compound, space group, theory, result
Cs2Sb4O11, C2/m, r2SCAN, avg. Bader charge (Cs) 0.90 e; avg. Bader charge (Sb) 3.07 e; avg. Bader charge (O) -1.28 e
Ce1 La1 Se3, #62, r2SCAN+rVV10, per-atom electron population of the occupied Se(4p) states 4.6; centroid of the occupied Se 4p PDOS (E_VBM = 0) -2.89 eV
CaCr3O(PO4)3, P21/m, r2SCAN+U, μ_0M_s 0.15 T
Ru1 S1 Sn1, #14, r2SCAN, E_f -0.35 eV atom⁻¹
Ag1 La1 Sc1 Zn1, #216, r2SCAN, stiffness coefficient c11 87.2 GPa; stiffness coefficient c12 53.1 GPa; stiffness coefficient c44 21.7 GPa
La1 Sn3 Ti1, #194, r2SCAN, 5d-projected local density of states at the Fermi level per eV per lanthanum atom 0.21; 4f-projected local density of states at the Fermi level per eV per lanthanum atom 0.090; 3d-projected local density of states at the Fermi level per eV per titanium atom 0.65; 5s-projected local density of states at the Fermi level per eV per tin atom 0.020; 5p-projected local density of states at the Fermi level per eV per tin atom 0.12
Al2 Fe1 Mn1, #47, r2SCAN, shear modulus μ 79.7 GPa; Young modulus 194 GPa; Poisson coefficient 0.22; ρ 5.16 g/cm3; bulk modulus (K) 115 GPa; universal anisotropy index A^U 1.1
Gd2SbI2, P-3m1, r2SCAN+rVV10, bare Drude plasma energy 2.80 eV; lowest of the three principal unscreened plasma energies 0.57 eV; energy of the lowest-lying plasmon 1.39 eV; interband absorption edge 0.71 eV; width Δ(ħω) of the transparency band above the plasmon 0.00 eV; solar-weighted absorptance of an optically thick sample 70 %